Computed values

Calculations on a V_O in a stack of (001) m-HfO2 between (001) Ti3AlC electrodes (6.7 Å from the electrode's outer plane at interface 2, in the monoclinic HfO2, at a site bonded to 4 Hf, 7.5×10¹³ per cm²) with DFT-HSE06 (remark: one site in one model; includes a false magnetism of the electrode) yield a q at EF of the electrode of 0.00 e, a Bader charge transfer from defect to electrode, in electrons gained by the electrode of 0.01 and a shortest Hf–Hf interatomic distance across the vacancy of 3.40 Å.
With LAK, we obtain for substitutional Ti on the Hf site in an a-HfO2/a-SiO2 stack between TiN(001) electrodes with an excess of 1.7 O per nm² (11.4 Å from the electrode's outer plane at interface 1 (with the amorphous HfO2) and 0.8 Å from the boundary between the oxides, in the amorphous HfO2, at a site bonded to 6 O, 8.6×10¹³ per cm²) (remark: one site in one model; the charge is unsure) a q at EF of the electrode of -1 e.